| compound | space group | case | theory | result | measured |
|---|---|---|---|---|---|
| NaFePd2 | Fm-3m | - | r²SCAN | density 8.01 g/cc; energy above the lowest-energy combination of other phases 185 meV/atom; cohesive energy 3.43 eV atom⁻¹; total DOS at the Fermi energy 0.69 per eV per atom | - |
| Mn2ScO4H | P2/c | - | r2SCAN+rVV10 | density 4.04 g/cc; energy above the lowest-energy combination of other phases 37 meV/atom; cohesive energy 5.47 eV atom⁻¹ | - |
| Pb2NaO4 | Fd-3m | - | r²SCAN | density 7.31 g/cc; energy above the lowest-energy combination of other phases 76 meV/atom; cohesive energy 3.75 eV atom⁻¹; total DOS at the Fermi energy 0.05 per eV per atom | - |
| TiKSi2O6 | C2/c | - | r2SCAN+U | density 3.38 g/cc; energy above the lowest-energy combination of other phases -2 meV/atom | - |
| Mn2CoO4 | I41/a | - | r2SCAN+U | density 5.12 g/cc; energy above the lowest-energy combination of other phases 12 meV/atom | - |
| Y4Mg2Se3S5 | R3m | - | r²SCAN | density 3.67 g/cc; energy above the lowest-energy combination of other phases 20 meV/atom | - |
| NaAlSi5 | Cmc21 | - | r2SCAN+D3 | density 2.27 g/cc; energy above the lowest-energy combination of other phases 62 meV/atom | - |
| CoKCsO3 | Ama2 | - | r2SCAN+U | density 3.86 g/cc | - |
| NaCl | I4/mmm | - | r²SCAN | density 1.43 g/cc; energy above the lowest-energy combination of other phases 75 meV/atom; cohesive energy 3.21 eV atom⁻¹ | NaCl (Fm-3m): cohesive energy = 640.15 kJ/mol (298 K); NaCl (halite, Fm-3m): density = 2.163 g/cm³ (at STP) |
| PbNaBrF2 | Cmcm | - | r2SCAN+rVV10 | density 5.86 g/cc; cohesive energy 3.80 eV atom⁻¹ | - |
| TiMo4RuAs4 | P4/m | - | r²SCAN | density 8.76 g/cc; cohesive energy 4.75 eV atom⁻¹; total DOS at the Fermi energy 0.68 per eV per atom | - |
| ScCrO3 | Pnma | - | r²SCAN | density 4.85 g/cc; energy above the lowest-energy combination of other phases 18 meV/atom; cohesive energy 6.34 eV atom⁻¹ | - |
| RuOF2 | Pm | - | r2SCAN+rVV10 | density 5.32 g/cc; energy above the lowest-energy combination of other phases 23 meV/atom; cohesive energy 4.49 eV atom⁻¹ | - |
| Bi2Ba2O2Se3 | C2/m | - | GGA-PBE | density 6.45 g/cc; energy above the lowest-energy combination of other phases -73 meV/atom; cohesive energy 4.08 eV atom⁻¹ | - |
| MoH2S2 | P-6m2 | - | r2SCAN+rVV10 | density 3.48 g/cc; energy above the lowest-energy combination of other phases 16 meV/atom; cohesive energy 3.95 eV atom⁻¹ | - |
| Cr2CuO4 | I41md | - | r²SCAN | density 5.47 g/cc; energy above the lowest-energy combination of other phases 4 meV/atom; cohesive energy 5.13 eV atom⁻¹ | Cr2CuO4 (tetragonal spinel, I41/amd): density = 5.4 g/cm³ |
| MoCrH2Cl4 | P4/m | - | r2SCAN+U | density 3.17 g/cc; energy above the lowest-energy combination of other phases 231 meV/atom | - |
| Sr2NI | R-3m | - | r²SCAN | density 4.85 g/cc; energy above the lowest-energy combination of other phases -68 meV/atom; cohesive energy 3.71 eV atom⁻¹ | - |
| Ga2BaH | P3m1 | - | r²SCAN | density 5.35 g/cc; energy above the lowest-energy combination of other phases 77 meV/atom; cohesive energy 3.00 eV atom⁻¹; total DOS at the Fermi energy 0.08 per eV per atom | - |
| ZnGdBr5 | I-4 | - | r²SCAN | density 4.62 g/cc; cohesive energy 3.35 eV atom⁻¹ | - |
| Ti3Sn | Cmcm | no spin | GGA-PBE | density 6.04 g/cc; cohesive energy 5.05 eV atom⁻¹; total DOS at the Fermi energy 0.94 per eV per atom | Ti3Sn (P63/mmc): density = 6 g/cm³ |
| TaKS5 | P21 | - | r2SCAN+rVV10 | density 3.89 g/cc; cohesive energy 4.33 eV atom⁻¹ | - |
| BaAu2Se2 | Fmmm | - | r2SCAN+rVV10 | density 8.78 g/cc; cohesive energy 4.00 eV atom⁻¹ | - |
| TcCsH8 | Cc | - | r²SCAN | density 3.47 g/cc; energy above the lowest-energy combination of other phases 49 meV/atom | - |
| MnAsF8 | C2 | - | r2SCAN+U+rVV10 | density 3.93 g/cc; energy above the lowest-energy combination of other phases 62 meV/atom | - |
| Bi3NiRb | P63/mmc | - | r2SCAN+rVV10 | density 8.46 g/cc; energy above the lowest-energy combination of other phases 93 meV/atom; cohesive energy 2.81 eV atom⁻¹; total DOS at the Fermi energy 0.49 per eV per atom | - |
| Y2ICl5 | Amm2 | - | r2SCAN+rVV10 | density 2.99 g/cc; energy above the lowest-energy combination of other phases 104 meV/atom; cohesive energy 4.50 eV atom⁻¹ | - |
| cubic fluoroperovskite BeNaF3 | - | - | r²SCAN | density 3.41 g/cc; energy above the lowest-energy combination of other phases 172 meV/atom; cohesive energy 4.66 eV atom⁻¹ | - |
| K2Pd3Se4 | Fmmm | - | r²SCAN | density 5.07 g/cc; energy above the lowest-energy combination of other phases -43 meV/atom; cohesive energy 3.49 eV atom⁻¹ | - |
| CoMnSb | R-3m | - | r²SCAN | density 7.93 g/cc; cohesive energy 3.66 eV atom⁻¹; total DOS at the Fermi energy 0.451 per eV per atom | - |
| Sn3Zn3As2P4 | Cm | - | r²SCAN | density 4.86 g/cc; energy above the lowest-energy combination of other phases 58 meV/atom; cohesive energy 3.00 eV atom⁻¹; total DOS at the Fermi energy 0.01 per eV per atom | - |
| Cs2NaCuCl6 | Fm-3m | - | r2SCAN+rVV10 | density 3.55 g/cc; energy above the lowest-energy combination of other phases 12 meV/atom; cohesive energy 3.13 eV atom⁻¹ | - |